First-principles data

hydroxylated wurtzite ZnO(0001), with 5.6 bridging OH per nm², surface Zn atom (bonded to 3 O, and to C and Zn of the adsorbate; 1.2 Å below the adsorbate-free surface's top heavy atom) beside intact adsorbed ZnEt2, coverage 0.92 per nm²
functional: r²SCAN ΔSCF on r²SCAN+rVV10 geometries
remark: its lab check passed, but had no case like this; the slab has an unscreened polarization field; at best metastable, as a reacted form is lower; a bond of the surface opens
Zn 2p3/2 XPS shift due to final-state effects, measured from the substrate's own peak: -0.11 eV